{"formula": "Mn3B", "sg": "Cmcm, no. 63", "xc": "DFT (r2SCAN)", "incompressibility [GPa]": 112}
{"formula": "CrTa48Si15", "sg": "P1, no. 1", "xc": "DFT (r2SCAN)", "incompressibility [GPa]": 214}
{"formula": "W2TiO6", "sg": "P21/c, no. 14", "xc": "DFT (r2SCAN)", "incompressibility [GPa]": 250}
{"formula": "Ga2Fe3Te2", "sg": "C2/m, no. 12", "xc": "DFT (r2SCAN)", "incompressibility [GPa]": 29}